DFT results

We ran PET-OMat-S (machine-learned potential) on ordered Rb0.25Na0.75 (space group Fm-3m) (remark: doubtful: the cell and its end members may not have kept one structure) and found that its enthalpy of mixing ΔH_mix with respect to pure Im-3m rubidium and Im-3m sodium is 42.12 meV/atom.